{"compound": "tetragonal W2V2TaSi10", "space_group": "I4/mmm", "method": "DFT-r2SCAN", "G [GPa]": 177, "Young's modulus [GPa]": 414}
{"compound": "Cu4TiTe4", "space_group": "P-43m", "method": "DFT-r2SCAN", "G [GPa]": 27, "Young's modulus [GPa]": 70}
{"compound": "rhombohedral Nb2HfC2", "space_group": "R-3m", "method": "r2SCAN+rVV10", "G [GPa]": 143, "Young's modulus [GPa]": 359}
{"compound": "monoclinic Ti2HfN3", "space_group": "C2/m", "method": "DFT-r2SCAN", "G [GPa]": 178, "Young's modulus [GPa]": 438}
{"compound": "monoclinic FeMnLaCaO6", "space_group": "Pc", "method": "r2SCAN+U", "G [GPa]": 95, "Young's modulus [GPa]": 244}
{"compound": "ZnBeS2", "space_group": "I-42d", "method": "DFT-r2SCAN", "G [GPa]": 50, "Young's modulus [GPa]": 126}
{"compound": "orthorhombic VTi3C4", "space_group": "Cmmm", "method": "DFT-r2SCAN", "G [GPa]": 207, "Young's modulus [GPa]": 498}
{"compound": "scheelite-type scandium orthovanadate", "space_group": "I41/a", "method": "DFT-r2SCAN", "G [GPa]": 52, "Young's modulus [GPa]": 143}
{"compound": "tetragonal GaTm4S3", "space_group": "I4/mmm", "method": "r2SCAN+rVV10", "G [GPa]": 62, "Young's modulus [GPa]": 153}
{"compound": "rhombohedral Sb8Te9", "space_group": "R-3m", "method": "r2SCAN+D4", "G [GPa]": 19, "Young's modulus [GPa]": 48}
{"compound": "rhombohedral Sn2Pd5Mn3", "space_group": "R-3m", "method": "DFT-r2SCAN", "G [GPa]": 31, "Young's modulus [GPa]": 86}
{"compound": "cubic SbTe", "space_group": "Fm-3m", "method": "r2SCAN+rVV10", "G [GPa]": 13, "Young's modulus [GPa]": 36}
{"compound": "orthorhombic InCd2Ba6", "space_group": "Fmmm", "method": "DFT-r2SCAN", "G [GPa]": 9, "Young's modulus [GPa]": 22}
{"compound": "tetragonal CoCeGe3", "space_group": "I4mm", "method": "DFT-r2SCAN", "G [GPa]": 56, "Young's modulus [GPa]": 141}
{"compound": "monoclinic AuCa2P", "space_group": "P21/m", "method": "r2SCAN+rVV10", "G [GPa]": 34, "Young's modulus [GPa]": 86}
{"compound": "monoclinic Sc6SeS5", "space_group": "C2/m", "method": "DFT-r2SCAN", "G [GPa]": 55, "Young's modulus [GPa]": 139}
{"compound": "trigonal Bi3Ba2RbO9", "space_group": "P-3m1", "method": "DFT-r2SCAN", "G [GPa]": 73, "Young's modulus [GPa]": 183}
{"compound": "monoclinic Bi3LaSe6", "space_group": "P21/m", "method": "r2SCAN+rVV10", "G [GPa]": 17, "Young's modulus [GPa]": 44}
{"compound": "anti-CdI2-type ditantalum carbide", "method": "DFT-r2SCAN", "G [GPa]": 149, "Young's modulus [GPa]": 378}
{"compound": "potarite (HgPd)", "method": "DFT (LDA)", "G [GPa]": 46, "Young's modulus [GPa]": 127}
{"compound": "antiperovskite InLa3O", "space_group": "Pm-3m", "method": "r2SCAN+rVV10", "G [GPa]": 41, "Young's modulus [GPa]": 105}
{"compound": "tetragonal Pt2BaS3", "space_group": "P41212", "method": "DFT-r2SCAN", "G [GPa]": 13, "Young's modulus [GPa]": 37}
{"compound": "monoclinic W2CuTmO8", "space_group": "P2/c", "method": "DFT-r2SCAN", "G [GPa]": 43, "Young's modulus [GPa]": 114}
{"compound": "rhombohedral Ni9U2Nd", "space_group": "R-3m", "method": "DFT-r2SCAN", "G [GPa]": 60, "Young's modulus [GPa]": 158}